Simulation summary

Within r2SCAN meta-GGA, the Sc_Al substitution at the CSL Σ3 (112)[1-10] symmetric tilt boundary in Al3Sc with the L1_2 structure (substituting for Al on the boundary plane, one antisite atom per 1.64 nm²) (remark: not checked against measurements) is found to have a ΔE_seg from a substitutional site in bulk Al3Sc (negative = attractive) of -1.89 eV.